{"formula": "amorphous In-Zn oxide (In:Zn = 2:1)", "case": "O atom (bonded to 2 In and 1 Zn; 2.69 Å from the defect) at an O vacancy with one H 2.5 Å away (charge -1; as H on metal; the missing O was bonded to 4 In; the metals nearest to the vacant site are In at 1.6 Å, In at 1.9 Å, In at 2.4 Å, In at 2.6 Å and Zn at 3.6 Å)", "xc": "LAK on r²SCAN geometries", "remark": "such values missed their lab check; a learned potential made the glass; it may ionize in a larger cell; metals trap two of the electrons, and in HSE06 such forms are almost never as stable as charge +1", "C_Q(¹⁷O) [MHz]": 4.37}
{"formula": "one Ni atom adsorbed on the Cu(100) slab with an applied equibiaxial tensile strain of 1.5%", "xc": "r²SCAN+rVV10", "energy change on exchange with a surface atom [eV]": -0.337}
{"formula": "amorphous In-Ga-Zn-O (In:Ga:Zn = 2:3:1)", "case": "In atom (neighbours O at 2.07, 2.08, 2.11, 2.14 and 2.19 Å; nearest metal Ga at 3.14 Å; 5.97 Å from the defect) at an O vacancy with one H 6.0 Å away (charge 0; as H on metal; the missing O was bonded to 1 In and 2 Ga; the metals nearest to the vacant site are In at 2.0 Å, Zn at 2.2 Å, Ga at 2.5 Å, Ga at 3.0 Å and In at 3.1 Å)", "xc": "LAK on r²SCAN geometries", "remark": "not checked against measurements; a learned potential made the glass; the isotropic part lacks core polarization; this form is never the stable one in HSE06", "Fermi contact term for ¹¹⁵In [MHz]": 24.1, "principal value of A(¹¹⁵In) with the smallest magnitude [MHz]": 22.5, "¹¹⁵In hyperfine coupling tensor principal component (intermediate in magnitude) [MHz]": 24.0, "largest-magnitude principal value of the ¹¹⁵In hyperfine tensor [MHz]": 25.8}
{"formula": "monoclinic O2Zr", "sg": "No. 14", "case": "N_O–Al_Zr, charge +1, spin 1/2, on the O site with 3 Zr at a mean 2.09 Å, about C1 symmetry, nucleus: O with 3 Zr at 2.03 to 2.19 Å, 2.84 Å from the atom with the most spin", "xc": "DD-PBE0 on HSE06 geometries", "remark": "this charge is never the stable one", "isotropic part of the ¹⁷O hyperfine tensor [MHz]": -6.15, "anisotropic ¹⁷O hyperfine coupling constant b (A∥ = a + 2b) [MHz]": -3.19, "electric quadrupole interaction constant eQV_zz/h of O-17 [MHz]": 0.76, "integrated spin magnetization in the atom's Voronoi volume [electrons]": 0.018}
{"formula": "aqueous Sn(OH)-OSnOH + OH⁻ reaction (Sn–O cleavage, SnO cluster model)", "case": "3 additional explicit water molecules, 1 M etchant, hydrolysis", "xc": "ωB97M-V/SMD//B3LYP-D4", "remark": "this method missed its lab check; includes the metal's uptake of water; the metal may hold too few waters; forms with a further bridge, which can be much lower, were left out", "reactant-complex free energy at 25 °C, referenced to the free reactants [kJ mol⁻¹]": -101.3, "Gibbs free energy of the product complex relative to the separated reactants at 25 °C [kJ mol⁻¹]": -81.6}
{"formula": "aminated monoclinic HfO2(001), with 3.8 bridging NH2 and 3.8 bridging OH per nm²", "case": "C atom (bonded to 3 F and C; one of 2 alike) of intact adsorbed hexafluoroacetylacetone (enol), coverage 0.95 per nm²", "xc": "PBEsol ΔSCF on r²SCAN+rVV10 geometries", "remark": "its lab check passed, but had no case like this; the surface is metastable, as it has a lower form; at best metastable, as a reacted form is lower; a bond of the surface opens", "BE(C 1s) relative to E_vac of the surface prior to adsorption (single-line experimental calibration) [eV]": 296.19}
{"formula": "non-crystalline Al2O3 layer over a non-crystalline In3GaZn2O8 underlayer", "case": "added N atom (bonded to 1 H at 1.03 Å and 3 O at 1.34 to 1.39 Å; 0.9 Å into the amorphous In3GaZn2O8 from the interface) at an O vacancy with added NH (charge +6; 0.6 Å into the amorphous In3GaZn2O8 from the interface) in a stack", "xc": "r²SCAN ΔSCF on HSE06 geometries", "remark": "atoms' shifts narrowly missed their lab check; one small model of the interface; includes a wider rearrangement of the stack; an unsure alignment; atoms move off their sites; the passivant doesn't stay bonded at the defect", "N 1s core-level binding energy referenced to the a-In3GaZn2O8 VBM (calibrated against one experimental line) [eV]": 406.13}
{"formula": "amorphous Ga-Zn-O with Ga:Zn = 5:1", "case": "Ga atom (neighbours O at 1.89, 1.91 and 1.91 Å; nearest metal Zn at 2.97 Å; 2.06 Å from the defect) with the most spin in its sphere at an O vacancy holding one H (charge 0; as H on metal; the missing O was bonded to 3 Ga; nearest metals Ga at 2.0 Å, Ga at 2.0 Å, Ga at 2.1 Å, Ga at 3.2 Å and Ga at 3.4 Å)", "xc": "r2SCAN meta-GGA", "remark": "a learned potential made the glass; it may ionize in a larger cell; this form is never the stable one in HSE06", "spin-up minus spin-down s-electron count in the atomic PAW sphere [electrons]": 0.206, "p component of the local spin magnetization in the PAW sphere [electrons]": 0.100, "atomic d spin population ρd within the PAW radius [electrons]": 0.001}
{"formula": "amorphous In-Ga-Zn-O (In:Ga:Zn = 3:1:1)", "case": "O atom (bonded to 3 In; to 3 In and 1 Ga without the defect; 1.97 Å from the defect) at an O vacancy (charge +2; the missing O was bonded to 2 In and 1 Ga; nearest metals Ga at 2.1 Å, In at 2.2 Å, In at 2.3 Å, In at 3.2 Å and Zn at 3.3 Å)", "xc": "LAK on r²SCAN geometries", "remark": "such values missed their lab check; a learned potential made the glass; includes a lasting rearrangement of the glass", "C_Q(¹⁷O) [MHz]": 4.49}
{"formula": "TiB2", "sg": "P6/mmm", "case": "Pt migration by the vacancy mechanism, on Ti's site, paired with a vacancy of Ti", "xc": "optB86b-vdW on r²SCAN geometries", "remark": "not checked against measurements; activation energies built on it missed their lab check", "Em in the (001) plane [eV]": 5.26, "upper bound on the 3D migration barrier [eV]": 8.82, "maximum saddle-point energy of the dopant-moving jumps, with the lowest dopant–vacancy pair as zero [eV]": 2.28}
{"formula": "neutral Ti–O bond hydrolysis in Ti(OH)3–OTi(OH)3 (TiO2 cluster model) in water", "case": "hydrolysis pathway, in pure water, 4 extra water molecules treated explicitly", "xc": "B3LYP-D4/C-PCM", "remark": "this method missed its lab check; the metal has fewer neighbors than in many solids, so may react far more easily than its film; the metal may hold too few waters; ωB97M-V's barriers on metals are below measured ones; forms with a further bridge, which can be much lower, were left out", "ΔG(lower → upper point) at T = 25 °C using the barrier-determining pair from ωB97M-V [kJ mol⁻¹]": 23.7}
{"formula": "zircon (O4SiZr)", "case": "point defect Pd_Si", "xc": "r2SCAN meta-GGA", "Bader charge on Pd for defect charge state q = -4 [e]": 0.19}
{"formula": "initially clean Ge(100)-p(2×2) (asymmetric dimers) with 1.6 Cl/nm² added", "case": "recoil ejection of Cl from the surface, Cl recoil perpendicular to and away from the surface, outermost site, 1 Cl–Ge surface bond, cell area 1.28 nm², 0 K", "xc": "r²SCAN+rVV10 on r²SCAN geometries", "remark": "the same calculation in r2SCAN missed its lab check on differences between elements' cohesive energies", "unrelaxed removal energy of neutral Cl (all atoms fixed) [eV]": 3.70}
{"formula": "amorphous In-Ga-O with In:Ga = 1:1", "case": "O atom (bonded to 2 In and 1 Ga; 3.04 Å from the defect) at two interstitial H from a split H2 (charge 0; as one H on metal and a hydroxyl; the metals nearest to either H are In at 1.8 Å, Ga at 2.3 Å, In at 2.7 Å, In at 2.7 Å and In at 2.8 Å)", "xc": "r2SCAN meta-GGA", "remark": "not checked against measurements; a learned potential made the glass; with the core hole its sign may differ", "initial-state O 1s core-level shift (CLS) from the mean O binding energy in the defect-free film [eV]": -0.08, "O 1s binding energy shift in the initial-state approximation, relative to the same atom without the defect [eV]": -0.24}
{"formula": "SiF4* → SiF3* + F* on a RuSi(110) slab (CsCl type, Ru/Si-terminated) with a preadsorbed Cl coverage of 3.1 nm⁻²", "case": "supercell area of 0.97 nm²", "xc": "rev-vdW-DF2", "remark": "DFT didn't follow the whole path", "dTS(F-Si), breaking bond [Å]": 1.68, "magnitude of the imaginary vibrational wavenumber at the saddle point, slab kept rigid [1/cm]": 104, "transition-state net Bader charge of the adsorbate [e]": -0.37, "zero-point energy contribution to the forward activation barrier [eV]": -0.03}
{"formula": "AlN(10-10), with one NH2 on each top Al and one H on each top N", "case": "O atom (in C5H7O2, which has no bond to the surface; bonded to C; accepting 3 H bonds from N; one of 2 alike) of reacted acetylacetone (enol) (split into C5H7O2 (with no bond to the surface) and H (on N)), coverage 1.08 per nm²", "xc": "r²SCAN+rVV10", "remark": "other products may be lower", "bonded O–C distance [Å]": 1.26, "min. accepted H-bond length (H···A, donor N) [Å]": 2.08, "z coordinate relative to the highest non-hydrogen atom of the slab without adsorbate [Å]": 0.8}